First-principles data

compound	space group	system	method	result
LaTa₂Fe₃	P4/mmm	(1 1 0)-oriented surface, 6.4 Å film	HISS	density of states within about 0.2 eV of the Fermi level 0.460 states/eV per atom; spin polarisation near the Fermi level 7.33 %; largest spin moment on one atom 3.010 μB
SrMgZn₂Si₂	P3̄m1	-	WC	density of states within about 0.2 eV of the Fermi level 0.173 states/eV per atom
NbW₂Mo	Fm3̄m	(1 1 0)-oriented surface, 6.7 Å film	r2SCAN+SOC	density of states within about 0.2 eV of the Fermi level 0.997 states/eV per atom
LaPd₄Ge₂	P4₂/mnm	(0 0 1)-oriented surface, 9.8 Å film	PBEsol	density of states within about 0.2 eV of the Fermi level 0.718 states/eV per atom
Mg₃RhAg₂	P4/mmm	(1 1 0)-oriented surface, 11.2 Å film	r2SCAN+SOC	density of states within about 0.2 eV of the Fermi level 0.357 states/eV per atom
BaAsF	C2/m	-	HSE06	density of states within about 0.2 eV of the Fermi level 0.084 states/eV per atom
Fe₂Si	P6̄2m	(101̄0)-oriented surface, 5.6 Å film	HSE06	density of states within about 0.2 eV of the Fermi level 0.328 states/eV per atom; spin polarisation near the Fermi level -4.74 %; largest spin moment on one atom 3.066 μB
FePt3Ga	C2/c	(100) surface, 6.5 Å film	HISS	density of states within about 0.2 eV of the Fermi level 0.280 states/eV per atom; largest spin moment on one atom 3.686 μB